monoclinic InGa2AlSbP3 (space group No. 6) by r2SCAN0 (remark: doubtful: it includes the strain energy of another functional's geometry) => mixing energy relative to Ga3AlSbP3 and In3AlSbP3 in the Pm structure -7.531 meV/atom
In2GaAlSbP3 (space group Pm) by LDA (remark: doubtful: it includes the strain energy of another functional's geometry) => mixing energy relative to Ga3AlSbP3 and In3AlSbP3 in the Pm structure -21.08 meV/atom